Simulation summary

Within r2SCAN+rVV10, rhombohedral Be2Cl8KPu (R-3) is found to have an abs(m_spin) on Pu (SOC) of 4.56 μ_B and a total m_s (with SOC) of 4.86 μB per formula unit.

Within r2SCAN+rVV10, NaCeTe2 (R-3m) is found to have an abs(m_spin) on Ce (SOC) of 1.03 μ_B.

Within DFT (r2SCAN), hexagonal FeNi6Sb (P-6m2) is found to have an abs(m_spin) on Fe (SOC) of 3.28 μ_B, an abs(m_spin) on Ni (SOC) of 0.49 μ_B and a total m_s (with SOC) of 5.84 μB per formula unit.

Within r2SCAN+U, TlPuF4 (P4/mmm) is found to have an abs(m_spin) on Pu (SOC) of 4.32 μ_B.

KGdAu2Sb2 (P-3m1) was studied in r2SCAN+rVV10, where its abs(m_spin) on Gd (SOC) equals 7.05 μ_B and its total m_s (with SOC) equals 7.07 μB per formula unit.

Within DFT (r2SCAN), tetragonal AgF6IrPd (P42nm) is found to have an abs(m_spin) on Pd (SOC) of 1.27 μ_B.

Within r2SCAN+rVV10, hexagonal Br2HPa (P63/mmc) is found to have an abs(m_spin) on Pa (SOC) of 1.09 μ_B and a total m_s (with SOC) of 1.94 μB per formula unit.

Within r2SCAN+rVV10, tetragonal Ba4MnSb4 (P42/nmc) is found to have an abs(m_spin) on Mn (SOC) of 3.88 μ_B and a total m_s (with SOC) of 3.18 μB per formula unit.

Within DFT (r2SCAN), tetragonal Cr14MoW (P4/mmm) is found to have an abs(m_spin) on W (SOC) of 0.83 μ_B, an abs(m_spin) on Mo (SOC) of 1.03 μ_B and a total m_s (with SOC) of 0.14 μB per formula unit.

Within DFT (r2SCAN), triclinic NaPuS4Si (P-1) is found to have an abs(m_spin) on Pu (SOC) of 4.57 μ_B and a total m_s (with SOC) of 4.85 μB per formula unit.

TlIrF6 (R-3m) was studied in DFT (r2SCAN), where its abs(m_spin) on Ir (SOC) equals 0.77 μ_B.

Within DFT (r2SCAN), monoclinic Li3Np2Se6Y (C2/m) is found to have an abs(m_spin) on Np (SOC) of 3.59 μ_B and a total m_s (with SOC) of 7.76 μB per formula unit.

monoclinic AgLi3Pu2S6 (C2/m) was studied in DFT (r2SCAN), where its abs(m_spin) on Pu (SOC) equals 3.84 μ_B and its total m_s (with SOC) equals 7.72 μB per formula unit.

Fe4Ir15Pd (P4/mmm) was studied in DFT (r2SCAN), where its abs(m_spin) on Fe (SOC) equals 3.19 μ_B.

trigonal Cl9GeMn2Tl3 (P-3m1) was studied in r2SCAN+U+rVV10, where its abs(m_spin) on Mn (SOC) equals 4.42 μ_B.

Within DFT (r2SCAN), triclinic Cs2KCmF6 (P-1) is found to have a Cm-site μ_spin magnitude (incl. SO coupling) of 6.18 μ_B and a total m_s (with SOC) of 6.83 μB per formula unit.